compound, symmetry, case, functional, formation energy [eV/atom]
La1 O1 P1 Rh1, P4/nmm, -, r2SCAN meta-GGA, -2.3
Mg3Ga4Al2Te12, P1, -, r2SCAN meta-GGA, -0.6
Al1 Hg8 Sb1 Si2 Te16, P-4, -, r2SCAN+rVV10, -0.2
ordered In₀.₅Ga₀.₅As, P-42c, -, r2SCAN+rVV10, -0.4
Hg6 O7 Si2, C2/m, -, r2SCAN meta-GGA, -1.4
Cs2PtCd, P-3m1, -, DFT (PBEsol), -0.1
FeCo4As4, I4/m, -, r2SCAN meta-GGA, -0.1
N3 Ta1 Ti1, R-3, -, r2SCAN meta-GGA, -1.3
Ag4SnGe3P4H12I8Br4, P1, -, HSE06 hybrid DFT, -0.3
Mg1 O6 Si1 W1, P312, -, r2SCAN meta-GGA, -2.6
As7 Ba8 Cu3 Na1 O32 S1, Pm, -, r2SCAN+U, -2.2
Hg10 Li1 O18 Ru1 Zn6, P1, -, r2SCAN meta-GGA, -0.8
K2 Mg5 O30 Sb6 Sn1 Sr2 Te1 Ti1, P3, -, r2SCAN meta-GGA, -2.2
I3 Nb1 O1, C2, -, r2SCAN+rVV10, -1.2
Mo5 N6, P6₃/mcm, -, r2SCAN meta-GGA, -0.5
N6 Pb2 Sc5 Zr2, I4/mmm, -, r2SCAN+rVV10, -1.7
Hg3 Ti1, Cmcm, -, r2SCAN meta-GGA, 0.1
SiSe, Cmc21, -, vdW-DF-cx, -0.3
Cu4Nb4Mo3Se14, R-3, -, r2SCAN+rVV10, -0.7
Al3 O6 Sc1, Pna2₁, -, PBE0, -3.3
Ni2TiSb, Fm-3m, -, r2SCAN meta-GGA, -0.4
Ba2O, Ibam, -, r2SCAN+rVV10, -1.9
IrInSn, F-43m, -, r2SCAN meta-GGA, -0.3
Nb24 O25, P4/mmm, -, r2SCAN meta-GGA, -2.2
Ag1 Hg2 In1 S4, Cm, -, r2SCAN+rVV10, -0.4
Al4 Be1 Cu1 Li3 Mg1 S8 Se2, P1, -, r2SCAN meta-GGA, -1.3
Fe2 Mn2 O13 Sr6, Cmmm, -, r2SCAN meta-GGA, -2.6
Ga2 Ir2 La1, P4/nmm, -, r2SCAN meta-GGA, -0.8
Au2 Ba1 Se4 Sn1, C222₁, -, r2SCAN meta-GGA, -0.8
Mg1 O4 Ti1 V1, P4₁22, -, r2SCAN meta-GGA, -3.0
N6 O4 Si9, P2₁, -, r2SCAN meta-GGA, -1.6
Ge4 Sn3 Zr10, P31m, nonmagnetic calculation, r2SCAN meta-GGA, -0.8